Computed values

rev-vdW-DF2 predicts that H2O adsorbed on Si-terminated PtSi(011) (axes b < a < c) has a shortest bond from adsorbate O to surface Si of 1.97 Å and a O-H bond length within the adsorbate of 0.99 Å.
HSE06 hybrid DFT predicts that Zn-Ta co-doped wurtzite GaN with 4.17% Zn and 2.08% Ta on the cation sites (fully relaxed, single Ga45Zn2TaN48 SQS) (remark: not checked against measurements) has a static permittivity perpendicular to c (at fixed strain) of 9.56 and a static permittivity along c (at fixed strain) of 10.76.
HSE06-D3(BJ) on r2SCAN+rVV10 geometries gives unsupported defect-free hexagonal BL SiO2 carrying a single nitrogen atom (remark: r2SCAN+rVV10 missed the one such barrier measured; partly strain, at r2SCAN+rVV10's lattice constant) an energy relative to the free atom (at the transition state for passing through) of 0.33 eV and an energy relative to ½ N2 (at the transition state for passing through) of 5.20 eV.
r2SCAN+rVV10 gives a free-standing (-111) film of 6 cation layers cut from monoclinic (P21/c) ZrO2 (bare, doped with 2 Y for Zr and 1 O vacancy per 44 Å² cell, dopants in the outermost cation layer) (remark: not checked against measurements) a solution energy (taking up bixbyite Y2O3 and giving off monoclinic ZrO2) of -0.306 eV per Y and a change on doping in the vacuum-level step (face near the dopants minus far face) of -1.05 eV.
DD-PBE0 + transition-state theory with r2SCAN prefactors predicts that interstitial hydrogen in amorphous gallium zinc oxide (Ga:Zn = 2:1) (sample #1, 168 atoms) (remark: a learned potential made the glass; the activation energy is too high, to judge by measurements) has a log10 of the defect's diffusivity in cm²/s (charge +1, at 100 °C) of -18.2, a log10 of the defect's diffusivity in cm²/s (charge +1, at 200 °C) of -14.4, a log10 of the defect's diffusivity in cm²/s (charge +1, at 300 °C) of -12.0 and a log10 of the defect's diffusivity in cm²/s (charge +1, at 400 °C) of -10.3.
RPBE//r2SCAN+rVV10 gives the reaction O-H* + ZrCp(NMe2)3 → O-Zr(NMe2)3* + CpH (first ligand exchange) on hydroxylated monoclinic ZrO2(-111) with 4.5×10¹⁴ cm⁻² bridging OH groups (1.33 nm² supercell) (remark: not checked against measurements) a reaction energy (from the separated reactants to the separated products) of -0.39 eV, a reaction energy (from the separated reactants to the adsorbed products, before desorption) of 0.09 eV and a desorption energy of the gaseous product of -0.48 eV.
r2SCAN meta-GGA gives rock salt AlN with Sc on 45.8% of the cation sites (stress-free, one quasi-random Al26Sc22N48 cell) (remark: the same calculation in r2SCAN+rVV10 missed its lab check) an energy relative to the wurtzite phase of 59.7 meV per formula unit.
r2SCAN+rVV10 predicts that a 3-atom W cluster on α-cristobalite SiO2(101) with 4.9 F per nm² (unreacted with the surface) (remark: this method missed its lab check; a much lower form may have been missed; rests on an intact structure that is metastable against reacting with the surface; the flat form isn't level) has an energy of the heaped or upright form less the flat-lying form of 0.89 eV.
LAK on r2SCAN geometries gives an O vacancy (charge +1; the missing O was bonded to 2 Ga and 1 Zn; nearest metals Ga at 1.9 Å, Zn at 2.0 Å, Ga at 2.2 Å, Ga at 3.7 Å and Zn at 3.9 Å) in amorphous oxide with a metal composition of In:Ga:Zn = 1:3:2 (remark: not checked against measurements; a learned potential made the glass; this form is never the stable one in HSE06) a standard deviation of the whole ESR pattern from In, Ga and H hyperfine splittings of 33.5 mT, a standard deviation of the whole ESR pattern from In, Ga and H hyperfine splittings (without the nucleus that adds most) of 4.7 mT and a participation ratio of the spin (as a share of a cell of about 170 atoms) of 0.061.
CCSD(T)//ωB97X-D3(BJ) gives the gas-phase dissociative electron attachment e⁻ + GaH2(OSiMe3) → GaH(OSiMe3) + H⁻ (remark: not checked against measurements) a thermochemical threshold energy at 0 K of 2.65 eV.
ωB97M-V//ωB97X-D3(BJ) gives the gas-phase ion-pair formation e⁻ + FeCpCl(CO)2 → FeCp(CO)2⁺ + Cl⁻ + e⁻ (remark: not checked against measurements) a thermochemical threshold energy at 0 K of 6.31 eV.
r2SCAN-D4//ωB97X-D3(BJ) gives the gas-phase dissociative ionization e⁻ + Ir(C5Me5) → Ir + C5Me5⁺ + 2 e⁻ (remark: not checked against measurements; includes a large, rough spin-orbit shift; a ground state's spin is unsure) a thermochemical threshold energy at 0 K of 9.82 eV.
PBEsol (partly with r2SCAN force constants) + T-matrix gives Ga(C) in 4H-SiC (4H, C(h) site, q = -1) (remark: not checked against measurements; the defect's scattering is probably a little low; a weak resonance can come from the cell's size) a resonant phonon-scattering frequency of 4.6 THz.
DFT (PBEsol) predicts that rutile TiO2 with 1 Ti replaced by Zn and 2 O by F in a supercell of 8 formula units (lowest-energy configuration found, zero stress, space group C2/m, axes of the ideal rutile cell with a ≤ b) (remark: the same calculation in r2SCAN+rVV10 missed its lab check; undoped rutile TiO2 comes out much too soft) has a soft-mode frequency along a of 53 cm-1, a soft-mode frequency along b of 53 cm-1, a soft-mode frequency along c of 112 cm-1, a soft-mode share of the ionic permittivity along a of 0.67, a soft-mode share of the ionic permittivity along b of 0.67 and a soft-mode share of the ionic permittivity along c of 0.11.
r2SCAN-D4/SMD//B3LYP-D4 gives the combined attack of HF and H3O⁺ on a WO2(OH)-OWO2OH cluster representing WO3 with W–O bond rupture in aqueous medium (via initial addition of the incoming ligand to the metal, 1 M etchant as a preformed complex, 3 added explicit waters) (remark: this method missed its lab check; the metal has fewer neighbors than in many solids, so may react far more easily than its film; the metal may hold too few waters; ωB97M-V's barriers on metals are below measured ones; forms with a further bridge, which can be much lower, were left out) a Gibbs energy barrier at 25 °C (largest rise from the reactants or any minimum reached first) of 52.8 kJ/mol and a log10 of the Eyring rate per bond in s⁻¹ (25 °C, 1 mol/L of preassociated etchant) of 3.5.
r2SCAN on r2SCAN+rVV10 geometries gives Ta in place of Hf paired with N in place of O at the 180° domain wall on (010) in polar orthorhombic (Pca21) Hf0.5Zr0.5O2 (with the tetragonal pattern reversed and the polar layers in register, which is locally Pbca, cations ordered in planes that alternate along c, charge 0, defect at (0, 0, 0) and (0.25, -0.25, 0.25) of the non-polar parent's cell, 3-fold O site, one defect per 53 Å² of wall) (remark: not checked against measurements) a binding energy to the wall (positive if they attract) of 0.087 eV and a size of its energy difference between the two domains of 0.001 eV.
rev-vdW-DF2//r2SCAN+rVV10 gives GaEt3 adsorbed on a free monolayer of h-BN (associative (non-dissociative) adsorption at 0.74 nm⁻²) (remark: not checked against measurements) an adsorption energy (negative if bound) of -0.64 eV.
HSE06 hybrid DFT gives a threefold-coordinated Ga atom with one dangling bond and three N neighbours, near the interface between SiO2 and GaN(1-100) (in the GaN, 0.7 Å away from interface 2) (remark: one site in one model) a net spin moment (charge state +1) of 0.00 μB, a length of the Ga atom's shortest bond, to N (charge state +1) of 1.868 Å and an intrinsic atomic orbital (IAO) charge of the Ga atom (charge state +1) of 0.97 e.
ωB97M-V/SMD//B3LYP-D4 predicts that aqueous B(NH2)(OH)-NHB(NH2)2 (before any attack on the bond shown by the dash) has a B-N Wiberg bond order (bond to the leaving group) of 1.01, an intrinsic atomic orbital charge on the central B of 0.83 e, an intrinsic atomic orbital charge on the leaving N of -0.87 e, a HOMO energy of -9.038 eV and a LUMO energy (may be a diffuse state) of 0.592 eV.
ωB97M-V/SMD//B3LYP-D4 predicts that the aqueous-phase reaction between H2O and Si(OH)(NHSiH3)3 forming SiH3(NH2) and Si(OH)2(NHSiH3)2 (1 M in pure H2O, no dissociation, no explicit solvent waters) (remark: checked against only a few measurements) has a Gibbs energy of reaction at 25 °C of -36.5 kJ/mol and an electronic energy of reaction of -18.3 kJ/mol.
RPBE gives a single Ir adatom at a B step (with a triangular microfacet), with Mg in every second site of its edge, of Ir(111) (remark: the same calculation in r2SCAN+rVV10 missed its lab check on metal adatoms; the adatom is metastable, as it's lower once it enters or rearranges the surface; the added element's arrangement is assumed) an adsorption energy at the step's foot, from the free atom (negative if bound) of -5.636 eV.
B2GP-PLYP-D3(BJ)//ωB97X-D3(BJ) gives dissociative electron attachment to gas-phase WFCl5 yielding F⁻ and WCl5 (remark: not checked against measurements) a thermochemical threshold energy at 0 K of 0.51 eV.
transition-state theory on RPBE with r2SCAN+rVV10's prefactor predicts that a single Cu adatom on one layer of pseudomorphic Mo on Ta(110) (remark: not checked against measurements; the added element's arrangement is assumed) has a rate per path of hopping in the easiest direction (25 °C) of 1.2e+08 s⁻¹, a rate per path of hopping in the easiest direction (100 °C) of 8e+08 s⁻¹, a rate per path of hopping in the easiest direction (250 °C) of 7e+09 s⁻¹ and a rate per path of hopping in the easiest direction (400 °C) of 2.3e+10 s⁻¹.
HISS gives holes self-trapped as a peroxide in the +2 charge state in amorphous indium gallium oxide (In:Ga atomic ratio 2:1) (in a few-Å radius around a VBM O site, initial first shell: 4 In at 2.14, 2.19, 2.20, 2.27 Å) (remark: a learned potential made the glass; not checked against measurements, and a related check on crystals missed; one site in one model) a transition level below conduction band (+2/0) of 1.60 eV and a transition level above valence band (+2/0) of 1.73 eV.
LAK on r2SCAN geometries predicts that an O atom (bonded to 2 In and 1 Zn at 2.00 to 2.12 Å) in amorphous In-Zn-O with In:Zn = 1:3 (undefected host, quenched structure no. 3) (remark: such values missed their lab check; a learned potential made the glass) has a quadrupole coupling C_Q of ¹⁷O of 3.74 MHz.
B2GP-PLYP-D3(BJ)//ωB97X-D3(BJ) gives the gas-phase dissociative ionization e⁻ + AlMe2(OMe) → AlMe2 + OCH3⁺ (rearranged) + 2 e⁻ (remark: not checked against measurements) a thermochemical threshold energy at 0 K of 12.18 eV.
r2SCAN meta-GGA predicts that an In atom (bonded to 6 O at 2.10 to 2.29 Å) in amorphous In-Ga-Zn oxide (In:Ga:Zn = 5:1:3) (defect-free, quenched sample 3) (remark: such values missed their lab check, which had only other elements; a learned potential made the glass) has a quadrupole coupling C_Q of ¹¹⁵In of 215 MHz and a field-gradient asymmetry η of 0.84.
ωB97M-V//r2SCAN+rVV10 predicts that the reaction O-H* + Hf(MeCp)2Me2 → O-Hf(MeCp)Me2* + MeCpH (Hf(MeCp)2Me2 = dimethylbis(methylcyclopentadienyl)hafnium) at a full inhibitor layer of (dimethylamino)trimethylsilane (bound by SiMe3(NMe2) + H* → SiC3H9* + C2H7N; 2.5 per nm²) on amorphous HfO2 with 6.7 OH per nm² (1.19 nm² cell) (remark: not checked against measurements; from a constrained structure, not a true saddle; one patch of a glass that a learned potential made) has a transition-state energy (relative to the separated reactants) of 3.07 eV, an activation barrier (from the adsorbed state) of 3.96 eV and a shift of the transition-state energy by the inhibitor (inhibited less uninhibited surface, each at its best site) of 2.98 eV.
r2SCAN-D4/SMD//B3LYP-D4 with 12 explicit outer waters predicts that the aqueous equilibrium [Hg(OH)(H2O)3]⁺ ⇌ [Hg(OH)2(H2O)] + H2O + H⁺ (remark: the same calculation in ωB97M-V/SMD missed its lab check; the method's mean absolute error on like measurements is 2.6 log units) has a pKa at 25 °C of 2.0.
RPBE ΔSCF on r2SCAN+rVV10 geometries predicts that an S atom (bonded to H and C, and to 2 Ru of the surface) of intact adsorbed MeSH on clean RuAl(110) slab (at a coverage of 1.00/nm²) (remark: not checked against measurements; at best metastable, as a reacted form is lower) has a core-level S 2p3/2 binding-energy shift (relative to S bonded to H and C in gaseous MeSH, after adding the adsorbate-free surface's work function) of -0.68 eV.
ωB97M-V/C-PCM//B3LYP-D4 predicts that the aqueous oxidation of the Si-Si bond of Si(OSiH3)2(SiH3)-SiH3 (a cluster model of silicon under its native oxide) by H2O2 (3 additional explicit water molecules, 1 M etchant, stepwise oxidation) (remark: this method missed its lab check; in ωB97M-V/SMD it lies below a neighboring minimum, so is no barrier from that side) has a Gibbs energy of the first transition state relative to the separated reactants (Si-O forms and H transfer, 25 °C) of 72.6 kJ/mol.
r2SCAN meta-GGA predicts that an O atom (bonded to 2 Ga and 1 Zn; 3.30 Å from the defect) at interstitial H (charge -1; as a hydroxyl; nearest metals Ga at 2.6 Å, Ga at 2.7 Å, Zn at 2.8 Å, In at 2.9 Å and In at 3.0 Å) in low-density amorphous InGaZnO4 (5.53 g/cm³) (remark: such values missed their lab check; a learned potential made the glass; metals trap two of the electrons, and in HSE06 such forms are almost never as stable as charge +1; includes a lasting rearrangement of the glass) has a quadrupole coupling C_Q of ¹⁷O of 5.28 MHz and a field-gradient asymmetry η of 0.40.